DFT results

When La2O3 (P-3m1) is measured, the electronic permittivity is 4 (from refractive index squared) and the refractive index is 2.03 (at 589 nm). With r²SCAN, we obtain for bixbyite lanthanum sesquioxide an ion-clamped dielectric constant of 3.99, an ionic dielectric constant of 13.3, a refractive index (RI) of 2.00, a birefringence Δn of 0.000, a R (below Eg) of 0.111 and an αe of 11.0 Å³ per formula unit. With HSE06+SOC, we obtain for free holes in Mg₆Ge₂Si (Immm, no. 71) a thermopower S with 1e+18 carriers/cm³ at 600 K of 326 μV K⁻¹, a thermopower S with 1e+19 carriers/cm³ at 600 K of 419 μV K⁻¹, a thermopower S with 1e+20 carriers/cm³ at 600 K of 234 μV K⁻¹ and a thermopower S with 1e+21 carriers/cm³ at 600 K of 84 μV K⁻¹. With HSE06+SOC, we obtain for free holes in scandium(III) fluoride (P6/mmm, no. 191) a thermopower S with 1e+18 carriers/cm³ at 900 K of 868 μV K⁻¹, a thermopower S with 1e+19 carriers/cm³ at 900 K of 670 μV K⁻¹, a thermopower S with 1e+20 carriers/cm³ at 900 K of 472 μV K⁻¹ and a thermopower S with 1e+21 carriers/cm³ at 900 K of 273 μV K⁻¹. With r²SCAN, we obtain for La2Mo3O12 (P-421m) (remark: signs depend on the cell's orientation) a r63 of -3.50 pm/V and a r41 of -3.25 pm/V. Calculations on CsSb(PO₄)₂ (P-3, no. 147) with r²SCAN yield a distance to the convex hull of 0.0 meV/atom, an atomization energy per atom of 4.92 eV atom⁻¹, a mass density of 3.91 g/cm³ and a formation energy E_f calculated with spin–orbit coupling (SOC) of -2.185 eV atom⁻¹. With HSE06+SOC, we obtain for holes in Sr4HfO6 (R-3c) (remark: The holes are so heavy that they may hop rather than move in bands, which the calculation assumes) a thermopower S with 1e+18 carriers/cm³ at 300 K of 714 μV K⁻¹, a thermopower S with 1e+19 carriers/cm³ at 300 K of 516 μV K⁻¹, a thermopower S with 1e+20 carriers/cm³ at 300 K of 326 μV K⁻¹ and a thermopower S with 1e+21 carriers/cm³ at 300 K of 160 μV K⁻¹. Calculations on Cs₃Nb₂Br₉ (P6₃/mmc, no. 194) (at 300 kelvin) with r2SCAN+rVV10 yield a median mean free path Λ of thermal energy carriers of 12 nm, a κ-weighted median phonon speed of 1.3 km/s and a median τ of heat-carrying phonons of 7.5 ps. Calculations on AgAlGe₂O₆ (C2/c, no. 15) with r²SCAN yield an RMS atomic displacement (Ag, a axis, 298 K) of 0.194 Å, a r.m.s. amplitude of vibration of silver parallel to the b axis at 298 K of 0.153 Å, an rms displacement of Ag along c at 298 K of 0.122 Å, an RMS atomic displacement (Al, a axis, 298 K) of 0.085 Å, a r.m.s. amplitude of vibration of aluminum parallel to the b axis at 298 K of 0.093 Å and an rms displacement of Al along c at 298 K of 0.099 Å.